Computed values

## Ni(111) with 1.2 Br per nm² on its terrace, etch step *NiBr + *Br → NiBr2(g) (the Ni is an adatom, and takes Br from the terrace), 0.83 nm² cell
transition-state theory on r2SCAN+rVV10 results
remark: not checked against measurements; a higher saddle may lie on the way; the products lie above the transition state
log10 of the rate constant of crossing the barrier in s⁻¹ (25 °C): 11.0
log10 of the rate constant of crossing the barrier in s⁻¹ (250 °C): 11.7
log10 of the rate constant of crossing the barrier in s⁻¹ (600 °C): 12.0

## tetragonal GeO2, Au substitutional on Ge, charge 0, spin 1/2, about C2h symmetry, nucleus: O with 2 Ge at 1.87 to 1.92 Å and 1 Au at 1.96 Å, 1.96 Å from the atom with the most spin, mean of 2 alike
HSE06 hybrid DFT results
isotropic ¹⁷O hyperfine coupling a: -9.41 MHz
axial ¹⁷O hyperfine coupling b (A∥ = a + 2b): -2.75 MHz
quadrupole coupling eQVzz/h of ¹⁷O: 10.4 MHz
field-gradient asymmetry η: 0.46
net spin on the atom (in its Voronoi cell): 0.011 electrons
net s spin on the atom (in its PAW sphere): 0.001 electrons

## zinc blende GaAs, Pt substitutional on Ga, charge +1, defect conc. 1E20 cm-3, w/o free-carrier scattering
PBEsol (partly with r2SCAN force constants) + T-matrix and Boltzmann transport results
remark: the same calculation in r2SCAN missed its lab check on dopants that give free carriers; the defect's scattering is probably a little low; rough, as its electronic state depends on the k-points; the force constants are rough; sensitive to a small gap between the defect's levels
reduction of the lattice thermal conductivity at 300 K: 64 %
added thermal resistivity at 300 K: 49 m K/kW

## [Sb(H2PO4)2(OH)(H2O)] species in an aqueous medium, seesaw, singlet, ligand bound by 2 phosphoryl O, protonated at phosphoryl O ×4; ligand, in any protonation state: phosphate
B3LYP-D4/C-PCM with no outer waters results
O-H bond length of the most positive H: 0.974 Å
zero-point energy: 300.9 kJ/mol
coordination number of Sb: 4

## an N dangling bond (backed by three Ga) near the interface of Al2SiO5 on GaN(0001), 1.0 Å into the GaN from interface 2, the N face, (000-1), of GaN against Al2SiO5, total charge 0, reaction: N-H → bare N + H on a nearby anion
RPBE results
remark: one path at one site in one model; the products have a lower arrangement; not checked against measurements
reverse barrier: 0.10 eV
reaction energy (final less initial state): 1.69 eV

## alpha-quartz SiO2, Ge–S complex (Ge_Si–S_O), charge +1, spin 1/2, about C1 symmetry, nucleus: O with 2 Si at 1.62 Å, 2.88 Å from the atom with the most spin
HSE06 hybrid DFT results
principal ¹⁷O hyperfine value (smallest in size): -7.03 MHz
principal ¹⁷O hyperfine value (middle in size): -7.11 MHz
principal ¹⁷O hyperfine value (largest in size): -21.1 MHz
core-polarization part of the isotropic ¹⁷O hyperfine coupling: 3.53 MHz

## p(2×2) asymmetric-dimer phase of clean Si0.5Ge0.5(100), O atom (in O3Ru; bonded to Ru, and to Si and Ge of the surface; one of 2 alike) of reacted RuO4 (split into ORu (on Ge and Si), 2 × O (on Ge and Si) and O (on Si)), coverage 0.82 × 10¹⁴ cm⁻²
HSE06 ΔSCF on r2SCAN+rVV10 geometries results
remark: its lab check passed, but had no case like this; one random arrangement of the alloy; other products may be lower
core-level O 1s binding energy (from the vacuum level of the adsorbate-free surface, calibrated to one measured line): 535.23 eV

## Si-H bond oxidation by H2O2 with F⁻ ions in aqueous solution, Si(GeH3)3-H cluster model of SiGe, stepwise oxidation mechanism, with 3 additional explicit waters, etchant as a preformed complex at 1 M
PBE0-D3(BJ)/SMD//B3LYP-D4 results
remark: this method missed its lab check
Gibbs energy barrier at 25 °C (largest rise from the reactants or any minimum reached first): 118.8 kJ/mol
log10 of the Eyring rate per bond in s⁻¹ (25 °C, 1 mol/L of preassociated etchant): -8.0

## interstitial O in amorphous In-Zn oxide (In:Zn = 2:1), at a site where it rests at charge 0 as a peroxide ion, with O bonded to In at 2.16 Å, In at 2.36 Å, In at 2.43 Å, In at 2.57 Å, and O bonded to In at 2.20 Å, In at 2.31 Å, Fermi level at the conduction band minimum, against ½O2
HSE06 (relaxed in HSE06) results
remark: a learned potential made the glass; not checked against measurements, and a related check on crystals missed; one site in one model
formation energy (charge -2): -0.32 eV

## H interstitial in amorphous In-Sn-Zn-O (In:Sn:Zn = 3:1:2), model 6 (145 atoms/cell)
HSE06 (relaxed in HSE06) results
remark: a learned potential made the glass; the activation energy is too high, to judge by measurements on In-Ga-Zn oxides
long-range migration barrier from the deepest site (charge +1): 1.23 eV

## clean Al(111), C atom (bonded to 3 H and N; C-N 1.45 Å; one of 4 alike) of intact adsorbed Sn(NMe2)4, coverage 0.91 × 10¹⁴ cm⁻²
r2SCAN on r2SCAN+rVV10 geometries results
remark: partly dissociated, with a bond stretched by over 18%; at best metastable, as a reacted form is lower
Bader charge of C (ground state): 0.38 e

## an adatom of Ni on free-standing monolayer antimonene (buckled honeycomb)
r2SCAN+rVV10 + spin-orbit coupling results
remark: such values missed their lab check
transition level above valence band (0/-1): 1.43 eV
transition level below conduction band (0/-1): -0.20 eV
transition level relative to the vacuum level (0/-1): -3.37 eV

## gaseous Cr(CO)4(PMe3), name: tetracarbonyl(trimethylphosphine)chromium
r2SCAN-D4//ωB97X-D3(BJ) results
remark: not checked against measurements; the double hybrid and the other functionals disagree
vertical ionization energy: 7.39 eV
vertical electron affinity: 1.42 eV

## Ru (space group P63/mmc, no. 194), Si-N pair (Si on Ru's site and interstitial N), 96-atom host supercell, defects separated by 1.71 Å, no host atom adjacent to both, 4 ruthenium atoms next to the nitrogen
r2SCAN meta-GGA results
remark: not checked against measurements; the interaction reaches far, so further shells and periodic images may matter
binding energy (positive if they attract): 0.495 eV

## the gas-phase ligand exchange SnHCl + SiH4 → SnH2 + SiH3Cl
ωB97M-V//ωB97X-D3(BJ) results
remark: not checked against measurements
reaction enthalpy at 298 K: 46.7 kJ/mol
Gibbs energy of reaction at 100 °C and 1 bar: 45.9 kJ/mol
Gibbs energy of reaction at 200 °C and 1 bar: 45.7 kJ/mol
Gibbs energy of reaction at 300 °C and 1 bar: 45.4 kJ/mol
Gibbs energy of reaction at 400 °C and 1 bar: 45.1 kJ/mol

## hydroxylated wurtzite ZnO(0001), with 5.6 bridging OH per nm², Sn atom (in C3H9Sn; bonded to 3 C, and to O of the surface) of the adsorbed product of the step O-H* + SnMe4 → O-SnMe3* + CH4, coverage 0.92 per nm²
r2SCAN+rVV10 results
remark: the slab has an unscreened polarization field; the product may have lower forms
shortest bond length Sn-C: 2.15 Å
longest bond length Sn-C: 2.16 Å
bond length Sn-O (to the surface): 1.97 Å
height above the adsorbate-free surface's top heavy atom: 1.8 Å

## γ-InSe (space group R3m), interstitial Li
r2SCAN+rVV10 with HSE06 band edges results
remark: a lower state may be missing
highest stable charge: 1 e
lowest stable charge: 0.00 e

## amorphous Ga2O3, O atom (bonded to 3 Ga; 2.81 Å from the defect) at an O vacancy holding one H (charge +1; as H on metal; the missing O was bonded to 3 Ga; nearest metals Ga at 1.9 Å, Ga at 2.2 Å, Ga at 2.6 Å, Ga at 2.7 Å and Ga at 2.9 Å)
r2SCAN meta-GGA results
remark: not checked against measurements; a learned potential made the glass; without the cell's charged background, about 0.2 eV higher per unit of positive charge; with the core hole its sign may differ
initial-state O 1s binding-energy shift (relative to its element's mean in the defect-free film): -0.49 eV
initial-state O 1s binding-energy shift (relative to the same atom without the defect): -0.07 eV

## single Re atom on a suspended 1T-PtSe2 monolayer containing a single Pt vacancy
RPBE on r2SCAN+rVV10 geometries results
remark: not checked against measurements; the top is a crossing of two electronic states; a trap on the path costs more to leave; from below, a trap on the path costs more to leave; this method shows no barrier at that structure
barrier to pass through the sheet from where it lands (from above): -0.01 eV

## amorphous In-Ga-Zn-O (In:Ga:Zn = 1:1:4), O atom (bonded to 1 In, 1 Ga and 2 Zn; 3.25 Å from the defect) at an O vacancy (charge +2; the missing O was bonded to 1 In, 1 Ga and 2 Zn; nearest metals Zn at 2.1 Å, Zn at 2.3 Å, Ga at 2.3 Å, In at 2.6 Å and Ga at 2.9 Å)
HSE06 on r2SCAN geometries results
remark: such values missed their lab check; a learned potential made the glass
quadrupole coupling C_Q of ¹⁷O: 0.58 MHz

## Al2O3(0001) (α phase, clean surface), surface Al atom (bonded to 3 O, and to Se of the adsorbate; 0.3 Å above the adsorbate-free surface's top heavy atom) beside intact adsorbed H2Se, coverage 0.73 × 10¹⁴ cm⁻²
PBEsol ΔSCF on r2SCAN+rVV10 geometries results
remark: its lab check passed, but had no case like this; its calibration, in a metal, may not carry over; at best metastable, as a reacted form is lower
core-level Al 2p3/2 binding energy (from the vacuum level of the adsorbate-free surface, calibrated to one measured line): 78.42 eV

## amorphous In2O3, O atom (bonded to 4 In; 3.14 Å from the defect) at an O vacancy with one H 2.5 Å away (charge -1; as H on metal; the missing O was bonded to 3 In; the metals nearest to the vacant site are In at 1.7 Å, In at 2.0 Å, In at 2.5 Å, In at 3.3 Å and In at 4.0 Å)
r2SCAN meta-GGA results
remark: such values missed their lab check; a learned potential made the glass; it may ionize in a larger cell; metals trap two of the electrons, and in HSE06 such forms are almost never as stable as charge +1
quadrupole coupling C_Q of ¹⁷O: 1.57 MHz
field-gradient asymmetry η: 0.61

## amorphous In-Ga oxide (In:Ga = 1:1), O atom (of those within 4 Å) whose 1s level changes most at an O vacancy holding one H (charge +1)
HSE06 on r2SCAN geometries results
remark: such values missed their lab check; a learned potential made the glass; some sites aren't minima in HSE06; some sites include a lasting rearrangement of the glass
size of the quadrupole coupling C_Q of ¹⁷O (mean over the 4 sites where it's bonded to 2 In and 2 Ga): 2.71 MHz
size of the quadrupole coupling C_Q of ¹⁷O (mean over the 3 sites where it's bonded to 3 In and 1 Ga): 2.69 MHz
size of the quadrupole coupling C_Q of ¹⁷O (mean over the 4 sites where it's bonded to 4 In): 2.41 MHz
size of the quadrupole coupling C_Q of ¹⁷O (mean over the 3 sites where it's bonded to 1 In and 2 Ga): 4.74 MHz

## rutile SnO2(110) fluorinated to a coverage of 9.3 F atoms/nm², reaction Sn* + F* + Hacnac(g) → Sn(acnac)* + HF(g) (acnac = 4-iminopent-2-en-2-olate) at a top Sn atom (originally bonded to 5 O and 1 F), 1.29 nm^2 surface supercell
HSE06-D3(BJ)//r2SCAN+rVV10 results
remark: not checked against measurements; a state may be metastable; sensitive to the slab's thickness
reaction energy of the ligand's uptake: 0.00 eV